DFT results

We ran r²SCAN+rVV10 on calcium sulfate (CaSO<sub>4</sub>) (#14) and found that its enthalpy of formation is -2.4 eV/atom. In experiments on CaSO4 (Cmcm), the formation enthalpy is -1434.5 kJ/mol (298 K, anhydrous).
When MoOs<sub>3</sub>Si<sub>4</sub> (#146) is calculated with DFT-r2SCAN, the enthalpy of formation is -0.3 eV/atom.